Computed values

At the rev-vdW-DF2 level, Co(CO)2(NO) adsorbed on Al/Co-terminated CoAl(110) shows a net Bader charge on the adsorbate of -0.92 e, a work function change on adsorption (one adsorbate per 0.91 nm²) of 0.40 eV and a highest harmonic wavenumber of the adsorbate of 1847 cm-1.

At the harmonic transition-state theory on optB88-vdW//rev-vdW-DF2 level, the reaction AlH3(N(CH3)3)* → AlH2(N(CH3)3)* + H* on Al-terminated θ-CuAl2(001) precovered with 1.1 acac per nm² (1.83 nm² cell, acac: acetylacetonate) (remark: the same calculation in rev-vdW-DF2 missed its lab check on clean surfaces' barriers; may be too fast, as any rise to the separated fragments isn't counted) shows a log10 of the forward rate constant in s⁻¹ (200 °C) of 7.2, a log10 of the forward rate constant in s⁻¹ (300 °C) of 8.3, a log10 of the forward rate constant in s⁻¹ (400 °C) of 9.1 and a log10 of the reaction probability per collision from the gas (300 °C, if the layer doesn't block it) of 0.0.

According to r2SCAN+rVV10, the etch step (*O)3Si(CH3) + HF(g) + NH3(g) → (*O)3SiF + CH4(g) + NH3(g) (HF replacing CH3, with NH3 as the proton's relay) on amorphous SiO2 with 4.1 Si-CH3 per nm² (at the Si that starts bonded to O at 1.62, O at 1.64, O at 1.67 and C at 1.85 Å, whose 1.85 Å bond breaks, 1.45 nm² cell) (remark: not checked against measurements; may include the release of crowding strain; one patch of a glass that a learned potential made; one site of one small amorphous model) has a reaction energy (from the separated reactants to the separated products) of -1.70 eV, a reaction energy (from the separated reactants to the adsorbed products, before desorption) of -2.13 eV and a desorption energy of both gaseous products of 0.43 eV.

At the B3LYP-D4/C-PCM with no outer waters level, aqueous [Cr(C5H7O2)(H2O)4]²⁺ (octahedral, quartet, ligand bound by 2 carbonyl O; ligand, in any protonation state: acetylacetonate) shows a shortest bond length from Cr to the ligand's carbonyl O of 1.905 Å, a longest bond length from Cr to the ligand's carbonyl O of 1.911 Å, a shortest bond length from Cr to water of 2.019 Å and a longest bond length from Cr to water of 2.051 Å.

At the rev-vdW-DF2//r2SCAN+rVV10 level, MoO2Cl2 adsorbed on a full inhibitor layer of dichlorodimethylsilane (bound by SiMe2Cl2 → SiC2H6* + 2 Cl*; 2.0 per nm²) on clean W(110) surface (supercell area of 1.48 nm²) (remark: not checked against measurements; the inhibitors move aside, over an unknown barrier) shows a molecular adsorption energy (negative if bound) of -2.68 eV.

According to r2SCAN+rVV10, a free-standing (011) film of 16 cation layers cut from polar orthorhombic (Pca21) HfO2 (polar axis c, bare, faces named by its polarization as cut) (remark: this method missed its lab check; the film left that phase as it relaxed, and what it became depends on the search; the phase may yet survive in DFT; a lower form may have been missed) has a change from the bulk in the spacing between cation layers 7 and 8 (counted from the polarization's positive face) of -24.1 %, a change from the bulk in the spacing between cation layers 8 and 9 (counted from the polarization's positive face) of 30.9 %, a change from the bulk in the spacing between cation layers 9 and 10 (counted from the polarization's positive face) of -24.2 %, a change from the bulk in the spacing between cation layers 10 and 11 (counted from the polarization's positive face) of 31.5 %, a change from the bulk in the spacing between cation layers 11 and 12 (counted from the polarization's positive face) of -25.1 % and a change from the bulk in the spacing between cation layers 12 and 13 (counted from the polarization's positive face) of 33.4 %.

At the RPBE level, the Ir vacancy on the Si-terminated (011) surface of MnP-type IrSi (ideal bulk truncation, energetically most favorable termination) (remark: not checked against measurements; the perfect crystal would probably distort at 0 K; the crystal distorts easily, so it may depend on the cell; may not be converged with the cell's size) shows an effective formation energy (against the bulk, stoichiometric crystal at 300 °C) of 1.51 eV.

According to B3LYP-D4/C-PCM, the second intermediate in the aqueous cleavage of the Si-N bond of Si(NH2)2-NH in the ring Si(NH2)2NH(SiH2NH)2 (a cluster model of silicon nitride) by HF with H3O⁺ (3 further explicit waters, etchant at 1 mol/L, its parts already together, associative path; at this point: adduct) has a Si-N distance (bond to the leaving group) of 1.783 Å.

According to r2SCAN + SOC + Boltzmann transport with a constant mean free path, YIrSn in Pnma (crystal structure from r2SCAN, cell edges b, a, c in order of increasing length) (remark: the same calculation in r2SCAN missed its lab check; a component's sign depends on the scattering that is assumed; so anisotropic that a polycrystal's value can lie far from the mean) has an ordinary weak-field Hall coefficient at 295 K (negative if electron-like) (field along a) of 4.19 ×10⁻¹⁰ m³/C, an ordinary weak-field Hall coefficient at 295 K (negative if electron-like) (field along b) of -0.920 ×10⁻¹⁰ m³/C, an ordinary weak-field Hall coefficient at 295 K (negative if electron-like) (field along c) of 0.633 ×10⁻¹⁰ m³/C and an ordinary weak-field Hall coefficient at 295 K (negative if electron-like) (averaged over directions) of 1.30 ×10⁻¹⁰ m³/C.

According to r2SCAN-D4//ωB97X-D3(BJ), the gas-phase dissociation InH(OH)2 → In(OH)2 + H (remark: not checked against measurements) has a bond dissociation energy at 0 K of 2.74 eV.

At the LAK on r2SCAN geometries level, a Zn atom (bonded to 5 O; 3.59 Å from the defect) at interstitial H (charge -1; as H on metal; nearest metals In at 1.8 Å, In at 2.8 Å, Zn at 3.1 Å, Ga at 3.1 Å and Zn at 3.3 Å) in a-InGaZnO₄ obtained at a quenching rate of 270 K ps⁻¹ (remark: such values missed their lab check; a learned potential made the glass; usually not the lowest form at this charge) shows a quadrupole coupling C_Q of ⁶⁷Zn of 25.4 MHz.

At the ωB97M-V//ωB97X-D3(BJ) level, the gas-phase dissociation AlMe2(NCO)⁻ → AlMe(NCO)⁻ + CH3 (remark: not checked against measurements) shows a dissociation energy at 0 K of 2.33 eV.

According to rev-vdW-DF2, Hf(N(CH3)2)(NH2) adsorbed on Hf/N-terminated HfN(100) (remark: the program warned about an electronic state) has a shortest bond from adsorbate Hf to surface N of 2.06 Å, a shortest bond from adsorbate Hf to surface Hf of 3.07 Å, a shortest bond from adsorbate N to surface Hf of 2.34 Å, a longest Hf-N bond length within the adsorbate of 2.22 Å and a C-N bond length within the adsorbate of 1.47 Å.

According to B2GP-PLYP-D3(BJ)//ωB97X-D3(BJ), the gas-phase ion-pair formation e⁻ + MoCl2(PMe3) → MoCl2⁻ + PMe3⁺ + e⁻ (remark: not checked against measurements) has a thermochemical threshold energy at 0 K of 7.25 eV.

According to optB88-vdW//rev-vdW-DF2, the reaction Ni(EtCp)* → Ni* + (EtCp)* on Ni-terminated δ-Ni2Si(100) (axes b < a < c) (remark: the same calculation in rev-vdW-DF2 missed its lab check) has an activation barrier from the adsorbed reactant of 0.71 eV.

At the rev-vdW-DF2 level, the NO overlayer on NiSi(010) (mixed Ni/Si termination, b < a < c) (A = 1.16 nm²) (remark: the surface itself rearranges) shows a work function (8.7 per nm²) of 5.46 eV, a mean Bader charge per adsorbate (8.7 per nm²) of -1.08 e, a work function (10.4 per nm²) of 5.72 eV and a mean Bader charge per adsorbate (10.4 per nm²) of -1.03 e.